{"compound": "BiSbTe3", "space_group": "P2/m, No. 10", "system": "Sb-site In (In_Sb), ordered alloy", "method": "r²SCAN+rVV10", "net atomic charge of In from Bader analysis, defect charge state 0 [e]": 0.85}
{"compound": "fluorinated bixbyite In2O3(111), F areal density 3.4 × 10¹⁴ cm⁻²", "system": "top In atom (originally bonded to 3 O and 3 F) carrying 3 I (the surface has 3 F fewer), surface area of 1.78 nm² per cell", "method": "r²SCAN+rVV10", "remark": "a state may be metastable", "net Bader charge on the In atom [e]": 1.71, "net Bader charge of all ligands [e]": -1.29, "outward relaxation of the In atom [Å]": 0.12, "minimum In-surface bond length [Å]": 2.10, "no. of In-surface bonds left": 3}
{"compound": "galena (PbS)", "space_group": "Fm-3m, No. 225", "system": "Pb-site In (In_Pb)", "method": "r²SCAN+rVV10", "net atomic charge of In from Bader analysis, defect charge state +1 [e]": 1.43, "net atomic charge of In from Bader analysis, defect charge state -1 [e]": 0.67}